Calculated properties

compound & space group & case & functional & valence band maximum below the vacuum level [eV] & lab value \\
\hline
zinc-blende aluminium nitride & - & (110) slab, 18.5 Å film & PBE+D3(BJ) & 5.5 & AlN (P63mc): ionisation energy 9.5 eV (air-exposed epitaxial film, unchanged after sputter and anneal, synchrotron ARUPS) \\
K$_2$CdSiSe$_4$ & No. 82 & (100) slab, 3.8 Å film & PBE & 5.1 & - \\